crystal, space group, case, method, result, observed
CuAl, Pm-3m, -, DFT-LDA, calculated band gap 0.0 eV, "CuAl (body-centered orthorhombic): band gap 0 eV (metallic, no gap)"
Y10BC, P21/m, 2 + 2 superlattice, GGA-PBEsol, "near-Fermi-level density of states (DOS, window half-width ≈ 0.4 eV) 1.326 states/eV per atom", -